Calculated properties

According to ωB97M-V/C-PCM//B3LYP-D4, cleavage of the Ti–O bond of Ti(OSiH3)2(OH)–OSiH3, a molecular model of titanium silicate, by H2O2 in aqueous solution with retention of the O–O linkage (3 additional explicit waters, etchant concentration 1 mol/L, via initial coordination of the entering group to the metal) (remark: this method missed its lab check; includes the metal's uptake of water; the metal may hold too few waters; forms with a further bridge, which can be much lower, were left out) has a ΔG of INT3 vs. separated reactants (bond intact, new ligand other than H2O on the metal, 25 °C) of 21.6 kJ mol⁻¹, a fourth-intermediate Gibbs energy measured from the separated reactants, with the bond whole and a new group other than water on the metal, 25 °C of 9.0 kJ mol⁻¹, a Gibbs energy of the fifth intermediate relative to the separated reactants (with the bond whole and a new group other than water on the metal, 25 °C) of 1.7 kJ/mol, a Gibbs free energy of the fifth transition state (Ti–O bond cleavage) relative to the separated reactants at 25 °C of 15.8 kJ mol⁻¹ and a relative free energy of the product complex (PC) at 25 °C, with the sum of the isolated reactants set to zero of 7.7 kJ mol⁻¹.
According to r²SCAN-D4/SMD//B3LYP-D4, the Si–N bond-breaking reaction between H2F3⁻ and a cluster mimicking silicon nitride (Si(NHSiH3)(NH2)2-NHSiH3) under aqueous conditions (3 additional explicit water molecules, 1 M etchant, associative mechanism) (remark: this method missed its lab check) has a relative free energy ΔG of the adduct INT3 at 25 °C with the separated reactants as reference of -74.9 kJ mol⁻¹, a ΔG for forming the fourth intermediate, an adduct, from the isolated reactants at 25 °C of -49.5 kJ mol⁻¹, a free energy of the fifth transition state (hydrogen transfer) with respect to the isolated reactants at 25 °C of -44.7 kJ mol⁻¹, a relative Gibbs energy of intermediate 5 (adduct, 25 °C, separated reactants = 0) of -46.0 kJ mol⁻¹, a Gibbs energy ΔG of transition state 6 (silicon–nitrogen bond cleavage) at 25 °C referenced to the reactants at infinite separation of -37.5 kJ mol⁻¹ and a relative free energy of the product complex (PC) at 25 °C, with the sum of the isolated reactants set to zero of -86.3 kJ mol⁻¹.
At the LC-ωPBE-D3(BJ)/SMD//B3LYP-D4 level, the Si–N bond-breaking reaction between OH⁻ and a cluster mimicking silicon nitride (SiF3-NHSiH3) under aqueous conditions (6 additional explicit water molecules, 1 M etchant, associative mechanism) (remark: this method missed its lab check) shows a relative free energy ΔG of the adduct INT3 at 25 °C with the separated reactants as reference of -78.5 kJ mol⁻¹, a ΔG(isolated reactants → Si–N cleavage TS4) at 25 °C of -62.5 kJ mol⁻¹ and a relative free energy of the product complex (PC) at 25 °C, with the sum of the isolated reactants set to zero of -95.2 kJ mol⁻¹.
According to ωB97M-V/C-PCM//B3LYP-D4, Si-H bond scission in SiH2(NH2)-H by HF2⁻ in aqueous solution, as a model of hydrogen-rich nitride or polysilazane (3 additional explicit water molecules, 1 M etchant, associative mechanism) (remark: this method missed its lab check) has a relative Gibbs energy of IM3 at 25 °C (bond broken, new group bound to the center, separated reactants = 0) of 23.9 kJ mol⁻¹, a G_rel of the 4th TS (H transfer, 25 °C, zero at separated reactants) of 39.3 kJ mol⁻¹ and a relative free energy of the product complex (PC) at 25 °C, with the sum of the isolated reactants set to zero of -83.6 kJ mol⁻¹.
At the PBE0-D3(BJ)/SMD//B3LYP-D4 level, the aqueous etch step in which HF and H3O⁺ together break the Si-O bond of the Hf-silicate cluster SiF3-OHf(OH)3 (associative route in 1 M pre-associated etchant with 3 extra explicit solvent waters) (remark: this method missed its lab check; includes the metal's uptake of water; the metal may hold too few waters; forms with a further bridge, which can be much lower, were left out) shows a relative free energy ΔG of the adduct INT3 at 25 °C with the separated reactants as reference of -53.9 kJ mol⁻¹, a G_TS4 − ΣG(isolated reactants) at 25 °C (cleavage of the Si–O bond and transfer of H) of -25.7 kJ mol⁻¹ and a relative free energy of the product complex (PC) at 25 °C, with the sum of the isolated reactants set to zero of -50.1 kJ mol⁻¹.